Calculated properties

defect stannite In2ZnSe4 by GGA-PBE => formation enthalpy -0.6 eV/atom